r2SCAN+SOC gives a neutral S vacancy (site 1 of 4) in Zr2NbMoS8 [Imm2, No. 44] (24 atoms/cell) a DOS near EF (about ±0.4 eV) of 0.438 states/eV per atom.
HSE12s predicts that Os substituting for Ru in pyrochlore Ca2Ru2O7 (1/8 substitution) (remark: doubtful: the cells may be in different spin or electronic states, so their differences needn't come from the stated change) has a DOS near EF (about ±0.4 eV) of 0.051 states/eV per atom and a total spin magnetic moment of the cell of 0.000 Bohr magnetons.
HSE03 predicts that a thin film exposing the (010) face of SrAg2In5 (thickness ≈ 12 Å, indices referred to the ordered cell) has a work function φ of 4.03 eV.
r2SCAN meta-GGA gives a (001) slab of NbVSi [Pnma, No. 62] (3.9-Å-thick slab) a work function φ of 4.39 eV.